Y7AlGeSi7O28 (P1) by PBE0 -> density 4.11 g/cm³, energy above competing phases 47 meV/atom
TiSi2O6 (C2) by DFT-r2SCAN -> net moment 0.00 μB/atom
UO2Cl2·H2O (P21/m) by r2SCAN+rVV10 -> net moment 0.00 μB/atom
LiAlGe (F-43m) by DFT-r2SCAN -> bulk modulus 62 GPa